r2SCAN ΔSCF run on HfSiO4 [I41/amd], Y on Hf's site next to a vacancy of O, charge +1, atom: Hf with 7 O at 2.05 to 2.38 Å, 2.4 Å from the defect (remark: such values missed their lab check, which had only other elements; the frozen core may make Hf's shifts 10 to 20% too large) finished: ΔEB(Hf 4f) relative to the perfect crystal = 0.52 eV, initial-state component of the hafnium 4f XPS chemical shift, referenced to the defect-free host = 0.48 eV, final-state relaxation contribution to the Hf 4f BE shift from the perfect-lattice value = 0.04 eV